Cr7TiO12 (P1)
functional: r2SCAN+U
m_e* (7° from [11̄1̄]): 2.3 m_e
m_e* (14° from [11̄1]): 2.6 m_e
m_e* (9° from [110]): 9.6 m_e

V₄Rh₅As₅ (I4̄)
functional: DFT (r2SCAN)
electron eff. mass (ab plane): 1.5 m_e
c-axis electron effective mass: 0.67 m_e

TlMoOI4 (C2)
functional: r2SCAN+U+rVV10
electron effective mass along the b axis: 1.6 m_e
m_e* (23° from [101]): 6.0 m_e
m_e* (9° from [101̄]): 50 m_e

(H₃O)In(HPO₃)₂ (P6₃mc)
functional: r2SCAN+rVV10
electron eff. mass (ab plane): 0.52 m_e
c-axis electron effective mass: 1.4 m_e

NpSe₂I₂ (C2/m)
functional: r2SCAN+rVV10
m_e* (11° from [101]): 8.7 m_e
electron effective mass along the b axis: 12 m_e
m_e* (11° from [101̄]): 18 m_e

CsIO3 (R3m)
functional: DFT (r2SCAN)
electron eff. mass (ab plane): 0.72 m_e
c-axis electron effective mass: 0.66 m_e

HgB₂F₆ (C2/c)
functional: r2SCAN+rVV10
electron effective mass along the b axis: 0.83 m_e
conduction-band effective mass at 4° from the c axis: 0.84 m_e
electron effective mass at 4° from the normal to the bc plane: 2.8 m_e

LaCeTi₂O₆ (Pmn2₁)
functional: r2SCAN+U
c-axis electron effective mass: 1.5 m_e
electron effective mass along the b axis: 1.8 m_e
a-axis electron effective mass: 2.9 m_e

SrAgSCl (R3̄m)
functional: r2SCAN+rVV10
electron eff. mass (ab plane): 0.37 m_e
c-axis electron effective mass: 0.71 m_e

ScGeTaO₆ (P4₂nm)
functional: DFT (r2SCAN)
electron eff. mass (ab plane): 2.9 m_e
c-axis electron effective mass: 0.56 m_e

RbNaZrO3 (C2/c)
functional: DFT (r2SCAN)
electron effective mass along the b axis: 0.47 m_e
effective mass of electrons in the [101] direction: 0.56 m_e
m_e* (3° from [101̄]): 0.59 m_e

CaCoCmO₄ (I4mm)
functional: r2SCAN+U
electron eff. mass (ab plane): 0.50 m_e

MgN2I2 (C2/m)
functional: r2SCAN+rVV10
a-axis electron effective mass: 0.40 m_e
electron effective mass along the b axis: 0.55 m_e
out-of-plane (⊥ ab) electron effective mass m*: 1.9 m_e

Sr₄BiPI₂ (P2/m)
functional: r2SCAN+rVV10
electron effective mass along the b axis: 0.39 m_e
effective mass of electrons in the [101] direction: 0.42 m_e
effective mass of electrons in the [101̄] direction: 0.49 m_e

Cs₂SnP₂ (Ibam)
functional: r2SCAN+rVV10
c-axis electron effective mass: 0.47 m_e
electron effective mass along the b axis: 2.3 m_e
a-axis electron effective mass: 3.0 m_e

CsCr(CO₃)₂ (R3̄)
functional: r2SCAN+U
electron eff. mass (ab plane): 2.6 m_e

MgMo₂O₇ (P2₁/c)
functional: DFT (r2SCAN)
a-axis electron effective mass: 1.5 m_e
electron effective mass along the b axis: 9.6 m_e
out-of-plane (⊥ ab) electron effective mass m*: 10 m_e

C₆H₈Cl₄N₄Pt (C2/c)
functional: r2SCAN+rVV10
a-axis electron effective mass: 0.75 m_e
electron effective mass along the b axis: 27 m_e

Sr₂Cu₂SeSF₂ (P4mm)
functional: DFT (r2SCAN)
electron eff. mass (ab plane): 0.31 m_e
c-axis electron effective mass: 0.44 m_e

PaVO₅ (C2/c)
functional: DFT (r2SCAN)
electron effective mass at 5° from the normal to the bc plane: 2.2 m_e
conduction-band effective mass at 5° from the c axis: 9.1 m_e
electron effective mass along the b axis: 13 m_e

ZnAlON (Pmc2₁)
functional: DFT (r2SCAN)
c-axis electron effective mass: 0.25 m_e
electron effective mass along the b axis: 0.28 m_e
a-axis electron effective mass: 0.33 m_e

Cs₃La₂YTe₆ (C2/m)
functional: r2SCAN+rVV10
m_e* at 2° from the ab-plane normal: 0.63 m_e
electron effective mass perpendicular to that direction: 0.50 m_e

K₂PbF₆ (P3̄m1)
functional: DFT (r2SCAN)
electron eff. mass (ab plane): 0.89 m_e
c-axis electron effective mass: 1.3 m_e

UH₂Br₂ (C2/m)
functional: r2SCAN+rVV10
electron effective mass along the b axis: 2.8 m_e
effective electron mass at 2° to the a direction: 4.0 m_e